Computed values

HSE06 predicts that Zr on Si's site next to interstitial O in alpha-quartz SiO2 [P3221] (in its lowest form at each charge) (remark: not checked against measurements) has a hydrostatic strain-induced shift in formation energy for charge state q = 0 at ΔV/V = -1.5% of 96 meV, a hydrostatic strain-induced shift in formation energy for charge state q = 0 at ΔV/V = +1.5% of -87 meV, a ΔE_form (-2% biaxial strain, (001) plane, q = 0) of 202 meV, a ΔE_form (+2% biaxial strain, (001) plane, q = 0) of -166 meV, a strain-induced shift in formation energy for the lowest-energy defect orientation, uniaxial stress along [100], -1% strain, q = 0 of 22 meV and a strain-induced shift in formation energy for the lowest-energy defect orientation, uniaxial stress along [100], +1% strain, q = 0 of -64 meV.
HSE06 gives the H-Li pair (H_i–Li_Ga) in gallium nitride (GaN) (lowest formation energy configuration for each q) (remark: not checked against measurements) a change in defect formation energy at -1.5% volumetric strain under hydrostatic deformation, charge state +1, Fermi level at the VBM of 111 meV, a change in defect formation energy at +1.5% volumetric strain under hydrostatic deformation, charge state +1, Fermi level at the VBM of -119 meV, a ΔE_form (-2% biaxial strain, (001) plane, q = +1, EF at VBM) of 224 meV, a ΔE_form (+2% biaxial strain, (001) plane, q = +1, EF at VBM) of -171 meV, a formation energy at -1% strain under [100] uniaxial stress relative to the unstrained crystal, charge state +1, energetically most favourable orientation, Fermi level at the valence band maximum of 73 meV and a formation energy at +1% strain under [100] uniaxial stress relative to the unstrained crystal, charge state +1, energetically most favourable orientation, Fermi level at the valence band maximum of -20 meV.
HSE06 predicts that Pt on Al's site in alpha-Al2O3 [R-3c] (in its lowest form at each charge) (remark: the supercell may bias an open shell's anisotropy; not checked against measurements) has a change in defect formation energy at -1.5% volumetric strain under hydrostatic deformation, charge state -1, Fermi level at the VBM of 305 meV, a change in defect formation energy at +1.5% volumetric strain under hydrostatic deformation, charge state -1, Fermi level at the VBM of -296 meV, a ΔE_form (-2% biaxial strain, (001) plane, q = -1, EF at VBM) of 597 meV, a ΔE_form (+2% biaxial strain, (001) plane, q = -1, EF at VBM) of -815 meV, a formation energy at -1% strain under [100] uniaxial stress relative to the unstrained crystal, charge state -1, energetically most favourable orientation, Fermi level at the valence band maximum of 103 meV and a formation energy at +1% strain under [100] uniaxial stress relative to the unstrained crystal, charge state -1, energetically most favourable orientation, Fermi level at the valence band maximum of -145 meV.
HSE06 gives the Te-Pt pair (TeSi–PtSi) in silicon (Si) (lowest formation energy configuration for each q) (remark: the spin is unsure) a hydrostatic strain-induced shift in formation energy for charge state q = 0 at ΔV/V = -1.5% of 100 meV, a hydrostatic strain-induced shift in formation energy for charge state q = 0 at ΔV/V = +1.5% of -98 meV, a strain-induced change in formation energy of the defect in charge state 0, most favourable orientation, (001) biaxial strain of -2% of -8 meV, a strain-induced change in formation energy of the defect in charge state 0, most favourable orientation, (001) biaxial strain of +2% of -386 meV, a strain-induced shift in formation energy for the lowest-energy defect orientation, uniaxial stress along [110], -1% strain, q = 0 of -78 meV and a strain-induced shift in formation energy for the lowest-energy defect orientation, uniaxial stress along [110], +1% strain, q = 0 of -110 meV.